Calculated properties

| Formula | Space group | System | Theory | Remark | Mean of the two principal surface stresses (tension positive) [N/m] |
|---|---|---|---|---|---|
| pyrite-type SiP2 | Pa-3 | (100) surface, ending in P over Si | DFT (r2SCAN) | - | 1.9 |
| monoclinic GaAlO3 (100) surface | - | O termination above AlO | DFT (r2SCAN) | - | 2.9 |
| Rb4B9S9 (010) surface | P-1 | Rb3S termination above S | DFT (r2SCAN) | - | 0.2 |
| BeGeSb2 (001) surface | I-42d | a half layer of Sb termination above BeGe | r2SCAN+rVV10 | - | 1.2 |
| YAg2In | Fm-3m | (110) surface, ending in YAg2In over YAg2In | DFT (r2SCAN) | - | 1.7 |
| LaRh2P2 (lanthanum rhodium phosphide) | P4/nmm | (100) slab, LaRh2P2 termination above LaRh2P2 | DFT (r2SCAN) | - | 1.9 |
| NbIr3 intermetallic | Pm-3m | (100) slab, a half layer of Ir termination above NbIr | DFT (r2SCAN) | - | 2.3 |
| HfGe (hafnium germanide) | Fm-3m | (110) slab, HfGe termination above HfGe | DFT (r2SCAN) | - | 1.8 |
| Y6GaTe5 (yttrium gallium telluride) | C2/m | (010) slab, Te termination above Te and 2 Y | r2SCAN+rVV10 | - | 0.9 |
| Y2RhSi3 (yttrium rhodium silicide) | P63/mmc | (10-10) slab, a half layer of Y termination above Y | DFT (r2SCAN) | - | 0.8 |
| NaBeAs (sodium beryllium arsenide) | P63/mmc | (11-24) slab, NaBeAs termination above NaBeAs | DFT (r2SCAN) | - | 0.2 |
| Cs5FeO4 (cesium iron oxide) | P21/c | (010) slab, Cs termination above Cs and Cs | r2SCAN+U+rVV10 | The ionisation energy lies outside the usual range, so it may be wrong | 0.4 |
| AgInTeS (010) surface | Cc | InTeS termination above Ag | r2SCAN+rVV10 | - | 0.5 |
| CuP10 | P-1 | (100) surface, ending in 4 P over 3 P | r2SCAN+rVV10 | - | -0.2 |
| Y2Al3Si2 | C2/m | (11-2) surface, ending in Si over Y2Al3 | DFT (r2SCAN) | - | 0.8 |
| YAgSn2S4 (yttrium silver tin sulfide) | P2/m | (100) slab, a half layer of YSn termination above 2 S | DFT (r2SCAN) | - | -0.6 |
| CeRu2P2 (cerium ruthenium phosphide) | I4/mmm | (001) slab, a half layer of Ce termination above P | DFT (r2SCAN) | - | 1.4 |
| AgBiCu2F8 | I422 | (001) surface, ending in half a plane of Cu over 4 F | DFT (r2SCAN) | - | -1.3 |
| Cs2KTiF6 (cesium potassium titanium fluoride) | Immm | (101) slab, a half layer of K termination above Cs | r2SCAN+U | The ionisation energy lies outside the usual range, so it may be wrong | 0.3 |
| CsTiF4 (cesium titanium fluoride) | P4/nmm | (001) slab, a half layer of Cs termination above Cs | r2SCAN+U | - | -0.5 |
| SiAsTe3 (10-14) surface | R-3 | Te termination above AsTe and Si | r2SCAN+rVV10 | - | 0.3 |
| InVF4 (indium vanadium fluoride) | C2/c | (31-1) slab, F termination above F and F | r2SCAN+U | - | 0.0 |
| α-SnSe (101) surface | Pnma | a half layer of Sn termination above Sn | r2SCAN+rVV10 | - | 0.6 |
| Sc2CoAl8 intermetallic | P4/mmm | (113) slab, 2 Al termination above ScAl | DFT (r2SCAN) | - | 1.8 |
| Sr3GaN3 (strontium gallium nitride) | P63/m | (0001) slab, Sr3GaN3 termination above Sr3GaN3 | DFT (r2SCAN) | - | 1.4 |
| LaPd intermetallic | Cmcm | (001) slab, LaPd termination above LaPd | DFT (r2SCAN) | - | 1.0 |
| Ga4Sb3As | I-42m | (101) surface, ending in half a plane of Sb over Ga | r2SCAN+rVV10 | - | 1.5 |
| KTlBr4 | Pnna | (010) surface, ending in half a plane of K over Br | r2SCAN+rVV10 | - | -0.1 |
| HfFe2Si2 (hafnium iron silicide) | Pbcm | (011) slab, Hf termination above Si | DFT (r2SCAN) | - | 2.2 |
| KMo2O2Cl7 (010) surface | C2/c | KCl3 termination above 2 Cl and O2Cl2 | r2SCAN+U+rVV10 | - | 0.0 |
| La4ZnIn3 intermetallic | P4/mmm | (100) slab, a half layer of La termination above ZnIn3 | DFT (r2SCAN) | - | 0.7 |
| Sr3CaFe4O12 (strontium calcium iron oxide) | Amm2 | (110) slab, 4 O termination above Sr3CaFe4O4 | DFT (r2SCAN) | - | 0.6 |